First-principles data

r²SCAN+U run on double perovskite MnNiDy2O6 finished: upper limit of the phonon spectrum = 675 cm^-1, zone-center wavenumber νLO of the highest longitudinal mode = 669 cm^-1, centroid of the phonon DOS = 351 cm^-1, Debye temperature ΘD based on the mean phonon frequency ⟨ω⟩ = 674 K, largest gap in the phonon spectrum = 7 cm^-1, zero-point energy (ZPE) = 65.4 meV/atom
r2SCAN run on Cu4KS3 (P4/mmm, tetragonal) finished: upper limit of the phonon spectrum = 305 cm^-1, centroid of the phonon DOS = 150 cm^-1, Debye temperature ΘD based on the mean phonon frequency ⟨ω⟩ = 288 K, largest gap in the phonon spectrum = 17 cm^-1, zero-point energy (ZPE) = 27.9 meV/atom, specific heat cv at 298 K = 0.484 J g⁻¹ K⁻¹
r2SCAN run on Au3Hf (Pmmn, orthorhombic) finished: upper limit of the phonon spectrum = 158 cm^-1, centroid of the phonon DOS = 96 cm^-1, Debye temperature ΘD based on the mean phonon frequency ⟨ω⟩ = 184 K, largest gap in the phonon spectrum = 0 cm^-1, zero-point energy (ZPE) = 17.8 meV/atom, specific heat cv at 298 K = 0.127 J g⁻¹ K⁻¹
r2SCAN run on LiHoS2 (R-3m) finished: upper limit of the phonon spectrum = 363 cm^-1, zone-center wavenumber νLO of the highest longitudinal mode = 362 cm^-1, centroid of the phonon DOS = 191 cm^-1, Debye temperature ΘD based on the mean phonon frequency ⟨ω⟩ = 366 K, largest gap in the phonon spectrum = 0 cm^-1, zero-point energy (ZPE) = 35.5 meV/atom
r²SCAN+rVV10 run on VLiCs2S4 (Fddd, orthorhombic) finished: upper limit of the phonon spectrum = 526 cm^-1, centroid of the phonon DOS = 206 cm^-1, Debye temperature ΘD based on the mean phonon frequency ⟨ω⟩ = 396 K, largest gap in the phonon spectrum = 73 cm^-1, zero-point energy (ZPE) = 38.4 meV/atom, specific heat cv at 298 K = 0.393 J g⁻¹ K⁻¹
r2SCAN run on La3Sb5O12 (I-43m) finished: upper limit of the phonon spectrum = 697 cm^-1, zone-center wavenumber νLO of the highest longitudinal mode = 683 cm^-1, centroid of the phonon DOS = 288 cm^-1, Debye temperature ΘD based on the mean phonon frequency ⟨ω⟩ = 553 K, largest gap in the phonon spectrum = 23 cm^-1, zero-point energy (ZPE) = 53.6 meV/atom
r2SCAN run on γ-lithium beryllium silicate finished: upper limit of the phonon spectrum = 1079 cm^-1, zone-center wavenumber νLO of the highest longitudinal mode = 1079 cm^-1, centroid of the phonon DOS = 524 cm^-1, Debye temperature ΘD based on the mean phonon frequency ⟨ω⟩ = 1004 K, largest gap in the phonon spectrum = 91 cm^-1, zero-point energy (ZPE) = 97.4 meV/atom
r2SCAN run on MoTbB4 (Pbam, orthorhombic) finished: upper limit of the phonon spectrum = 874 cm^-1, centroid of the phonon DOS = 470 cm^-1, Debye temperature ΘD based on the mean phonon frequency ⟨ω⟩ = 901 K, largest gap in the phonon spectrum = 60 cm^-1, zero-point energy (ZPE) = 87.3 meV/atom, specific heat cv at 298 K = 0.328 J g⁻¹ K⁻¹
r2SCAN run on Co2CaSi2 (I4/mmm, tetragonal) finished: upper limit of the phonon spectrum = 402 cm^-1, centroid of the phonon DOS = 267 cm^-1, Debye temperature ΘD based on the mean phonon frequency ⟨ω⟩ = 513 K, largest gap in the phonon spectrum = 92 cm^-1, zero-point energy (ZPE) = 49.7 meV/atom, specific heat cv at 298 K = 0.502 J g⁻¹ K⁻¹
r2SCAN run on GaZnPS (R3m, rhombohedral) finished: upper limit of the phonon spectrum = 406 cm^-1, zone-center wavenumber νLO of the highest longitudinal mode = 403 cm^-1, centroid of the phonon DOS = 231 cm^-1, Debye temperature ΘD based on the mean phonon frequency ⟨ω⟩ = 443 K, largest gap in the phonon spectrum = 13 cm^-1, zero-point energy (ZPE) = 43.0 meV/atom
r2SCAN run on RuP2O7 (P-1, triclinic) finished: upper limit of the phonon spectrum = 1207 cm^-1, centroid of the phonon DOS = 523 cm^-1, Debye temperature ΘD based on the mean phonon frequency ⟨ω⟩ = 1004 K, largest gap in the phonon spectrum = 136 cm^-1, zero-point energy (ZPE) = 97.4 meV/atom, specific heat cv at 298 K = 0.563 J g⁻¹ K⁻¹
r2SCAN run on thallium dihydrogen phosphite (TlH2PO3) (Pna2_1, orthorhombic) finished: upper limit of the phonon spectrum = 2853 cm^-1, zone-center wavenumber νLO of the highest longitudinal mode = 2853 cm^-1, centroid of the phonon DOS = 709 cm^-1, Debye temperature ΘD based on the mean phonon frequency ⟨ω⟩ = 1360 K, largest gap in the phonon spectrum = 1142 cm^-1, zero-point energy (ZPE) = 131.8 meV/atom